First-principles data

1. TlMnO(PO4) in Pnma: r2SCAN+U density ρ 5.59 g/cm3, decomposition energy (negative if stable) 72 meV atom⁻¹